SrVN2 (space group P21/c), (110)-oriented surface, half a plane of V2N4 termination above SrV, from the bulk band edges
functional: r2SCAN
E_vac − E_VBM: 3.27 eV

hexagonal Pd2Ge (space group P-62m), neutral Pd monovacancy, palladium-rich environment, lattice site 3f at (x, y, z) = (0.39, 0, 0)
functional: r2SCAN
defect formation energy: 1.21 eV

zincite (zinc monoxide), S-Si pair (S_O–Si_Zn)
functional: HSE06
binding energy (Fermi energy at mid-gap, > 0 is attractive): -0.64 eV
binding energy (Fermi energy at the conduction band edge, > 0 is attractive): -0.64 eV
binding energy (neutral defects, > 0 is attractive): -0.64 eV

Ag2CdSiO4 (space group I-4), (110)-oriented surface, half a plane of AgCd termination above O, from the bulk band edges
functional: HSE06
E_vac − E_VBM: 5.48 eV

beta-gallium sesquioxide (space group C2/m), Ge-Zr pair (Ge_Ga–Zr_Ga)
functional: PBE0
binding energy ((Ge_Ga–Zr_Ga)^{+2} from Ge_Ga^{+1} + Zr_Ga^{+1}, > 0 is attractive): -0.32 eV

Lu2TiO5 (space group Pnma), (001)-oriented surface, LuO termination above O
functional: r2SCAN
outward displacement of the outermost Lu atoms relative to the slab centre: -0.12 Å
outward displacement of the outermost O atoms relative to the slab centre: 0.08 Å

Mg2B (space group P-3m1), (10-10)-oriented surface, 2 Mg termination above MgB
functional: r2SCAN
E_vac − EF: 3.35 eV

HfSiO4 (space group I41/amd), La on Hf's site next to Y on Hf's site
functional: HSE06
remark: a lower state of La_Hf–Y_Hf(+1) may be missing
binding energy (Fermi energy at the valence band edge, > 0 is attractive): 0.12 eV

Ba3Lu4O9 (space group R32), Lu-on-Ba antisite defect, on the 3a site, fractional coordinates 0, 0, 0
functional: r²SCAN with HSE06 band edges
remark: The perfect crystal gains by a distortion that a defect or a carrier set off in another calculation, so it is probably unstable at 0 K, and these numbers are for the undistorted form; From another starting structure this defect rearranged the whole cell, so a lower form exists, its energies are upper limits, and its levels may be wrong
N_unpaired (q = +1): 0.00
N_unpaired (q = 0): 1

InSbSe (space group Pm), Cl substituting for Se, crystallographic site 1b, atomic coordinates (0.08, 0.5, 0.81)
functional: DD-RSH-CAM
ε(+1/−1) − Ev: 1.27 eV
Ec − ε(+1/−1): 0.33 eV

ZrOsGe (space group P-62m), (11-21)-oriented surface, 2 Ge termination above 2 Zr and, on the other side, OsGe termination above Zr
functional: r2SCAN
mean surface energy γ: 1.83 J/m²
isotropic part of the mean tensile surface stress: 1.6 N/m

Hf0.875Nb0.125O2 (space group P21/c), random alloy
functional: HSE06
theoretical band-gap energy: 1.91 eV